First-principles data

- NbMo7 [P4/mmm]: SCAN+rVV10 density of states within about 0.2 eV of the Fermi level 0.493 states/eV per atom
- InBr2I [P-1], at 2 GPa: PET-OMat-S+D3(BJ) (machine-learned potential) volume 31.9 Å³ per atom
- L12 Pt3Ag [Pm-3m]: rev-vdW-DF2 (remark: doubtful) mean Fermi velocity 3.876 10⁵ m/s
- LuAlB2O6 [R-3]: r²SCAN lowest optical phonon at the zone centre (negative if imaginary) 138.1 cm⁻¹, mean lattice thermal conductivity at 300 K 12.96 W/(m K), lattice thermal conductivity across the c axis at 300 K 13.53 W/(m K), lattice thermal conductivity along the c axis at 300 K 11.82 W/(m K), mean lattice thermal conductivity at 300 K with a single isotope of each element 13.05 W/(m K)